{"formula": "Ba2BiScO6", "sg": "Fm-3m", "case": "electrons", "xc": "r2SCAN + SOC", "900 K Seebeck coefficient when doped to 1e+18 carriers per cubic centimeter [μV K⁻¹]": -670, "900 K Seebeck coefficient when doped to 1e+19 carriers per cubic centimeter [μV K⁻¹]": -472, "900 K Seebeck coefficient when doped to 1e+20 carriers per cubic centimeter [μV K⁻¹]": -278, "900 K Seebeck coefficient when doped to 1e+21 carriers per cubic centimeter [μV K⁻¹]": -111}